Calculated properties

compound	symmetry	lab value	method	result
Se3Sn2TeY6	C2/m	-	r²SCAN+rVV10	unscreened plasma energy of free electrons 3.48 eV; least unscreened plasma energy over polarisations 3.11 eV; lowest plasmon 15.34 eV; sunlight absorbed by an opaque piece 59 %; daylight through a 10 nm film 41 %; width of hyperbolic range 0.00 eV
CrLa2N4	Pnma	-	r2SCAN	mean Bader charge (La) 1.97 e; mean Bader charge (Cr) 1.74 e; mean Bader charge (N) -1.42 e
F6Na2RbTi	Pnnm	-	r²SCAN+U	magnetisation 0.077 T
rutile iridium oxide	-	formation enthalpy = -250 kJ/mol	r2SCAN	formation energy -0.95 eV/atom
Ag2CdSe2SiTe2	C2	-	r²SCAN+rVV10	bulk modulus 46 GPa
LiRh2Si2	P4/mbm	-	r2SCAN	mean Bader charge (Li) 0.86 e; mean Bader charge (Rh) -1.07 e; mean Bader charge (Si) 0.64 e
CaSc2Zn6	P6/mmm	-	r2SCAN	field gradient Vzz (Ca) 0.03 ×10²¹ V/m²; field gradient Vzz (Sc) -1.46 ×10²¹ V/m²; field gradient's asymmetry (Sc) 0.00; quadrupole coupling size (Sc) 7.76 MHz; highest NQR line (Sc) 1.66 MHz; field gradient Vzz (Zn) 7.89 ×10²¹ V/m²
Hf4MnN2	Cmcm	-	r2SCAN	quadrupole coupling size (N) 0.332 MHz; highest NQR line (N) 0.317 MHz